DFT results

According to PET-OMat-S (machine-learned potential), the (001) surface of pyrite-type NiAs2 in Pa-3 (5.8 Å film) has a surface energy of 0.67 J/m2.
At the DFT (PBE) level, the (11-20) surface of WC-type NbN in P-6m2 (10.4 Å film) shows a surface energy of 2.84 J/m2.
According to DFT (PBEsol), the (100) facet of ThCu₂Si₂ in I4/mmm (8.2 Å thick film) has a surface energy of 1.84 J/m2.
At the DFT (PBE) level, the (11-20) facet of VSiC₂ in P3m1 (6.2 Å thick film) (remark: doubtful: it includes the strain energy of another functional's geometry) shows a surface energy of 2.33 J/m2.
At the DFT (PBEsol) level, the (11-20) surface of PtSeTe in P3m1 (7.8 Å film) shows a surface energy of 1.00 J/m2.
At the RPBE level, the (001) facet of germanium(IV) oxide in I4₁/amd (6.8 Å thick film) (remark: doubtful: it includes the strain energy of another functional's geometry) shows a surface energy of 1.39 J/m2.
At the SevenNet-l3i5 (machine-learned potential) level, the (110) facet of ordered Ge₀.₅Si₀.₅O₂ in C222₁ (10.2 Å thick film) shows a surface energy of 1.02 J/m2.
According to r2SCAN meta-GGA, the (11-20) surface of Al2GaP2As in P3m1 (7.9 Å film) (remark: doubtful: it includes the strain energy of another functional's geometry) has a surface energy of 0.90 J/m2.
According to DFT-LDA, the (110) facet of tantalum heminitride in I4₁/amd (6.2 Å thick film) (remark: doubtful: it includes the strain energy of another functional's geometry) has a surface energy of 3.57 J/m2.
According to DFT (PBEsol), the (11-20) facet of Ti₂Sn in P6₃/mmc (4.7 Å thick film) has a surface energy of 1.46 J/m2.
According to DFT (PBEsol), the (100) facet of YMnSi in P4/nmm (3.9 Å thick film) has a surface energy of 1.80 J/m2.
At the r2SCAN+D3(BJ) level, the (11-20) facet of trilithium arsenide in P6/mmm (4.5 Å thick film) (remark: doubtful: it includes the strain energy of another functional's geometry) shows a surface energy of 0.54 J/m2.
According to DFT (PBEsol), the (110) facet of CoFe in Pm-3m (11.9 Å thick film) has a surface energy of 2.62 J/m2.
According to PET-MAD-S 1.6 (machine-learned potential), the (11-20) facet of CoAlO₃ in R-3 (9.6 Å thick film) has a surface energy of 2.30 J/m2.
At the rigid-ion Morse (force field) level, the (100) facet of magnesium metagermanate in C2/m (18.5 Å thick film) shows a surface energy of 0.71 J/m2.
At the DFT (PBEsol) level, the (10-10) surface of alpha-NiS in P63/mmc (8.8 Å film) shows a surface energy of 0.64 J/m2.
At the PET-OMat-S (machine-learned potential) level, the (001) facet of B1 aluminium nitride (8.1 Å thick film) shows a surface energy of 1.29 J/m2.
At the DFT (PBE) level, the (100) facet of magnesium metaniobate in P-42₁m (4.8 Å thick film) shows a surface energy of 0.67 J/m2.
At the SevenNet-0 (machine-learned potential) level, the (100) facet of MnFe₅ in C2/m (6.8 Å thick film) shows a surface energy of 1.60 J/m2.
At the SevenNet-0 (machine-learned potential) level, the (001) surface of WCoB in Pnma (13.1 Å film) shows a surface energy of 3.69 J/m2.
According to PET-OMAD-S (machine-learned potential), the (10-10) facet of 6H-zinc monosulfide (7.7 Å thick film) has a surface energy of 0.86 J/m2.
At the optB88-vdW level, the (10-11) facet of GeBi₂Se₂Te₂ in R-3m (10.7 Å thick film) shows a surface energy of 0.33 J/m2.
At the DFT (PBEsol) level, the (001) facet of magnesium metasilicate in Pnma (9.7 Å thick film) (remark: doubtful: it includes the strain energy of another functional's geometry) shows a surface energy of 1.74 J/m2.
According to RPBE, the (11-20) facet of yttrium monoaluminate in R-3c (10.6 Å thick film) (remark: doubtful: it includes the strain energy of another functional's geometry) has a surface energy of 1.15 J/m2.
At the EAM (force field) level, the (11-20) surface of AuAg3 in R-3m (8.8 Å film) shows a surface energy of 1.10 J/m2.
According to DFT (PBE), the (11-20) surface of MgPbSSe in R3m (6.1 Å film) has a surface energy of 0.52 J/m2.
According to SevenNet-l3i5 (machine-learned potential), the (001) surface of MnP-type NiSi in Pnma (5.5 Å film) has a surface energy of 1.75 J/m2.
According to DFT (PBEsol), the (0001) surface of HgSn3 in P63/mmc (8.2 Å film) has a surface energy of 0.40 J/m2.
At the rVV10 level, the (110) facet of GeAlAsSe in P4/mmm (5.5 Å thick film) (remark: doubtful: it includes the strain energy of another functional's geometry) shows a surface energy of 0.34 J/m2.
At the DFT (PBEsol) level, the (110) facet of ordered CsGaBr₁.₅Cl₁.₅ in Fmm2 (7.5 Å thick film) shows a surface energy of 0.08 J/m2.
According to SevenNet-0 (machine-learned potential), the (11-20) facet of MgSnSb₂ in R3m (6.9 Å thick film) has a surface energy of 0.34 J/m2.
According to r2SCAN+D3(BJ), the (11-20) facet of ordered Cd₀.₆Zn₀.₄S₀.₆Se₀.₄ in R3m (8.1 Å thick film) (remark: doubtful: it includes the strain energy of another functional's geometry) has a surface energy of 0.50 J/m2.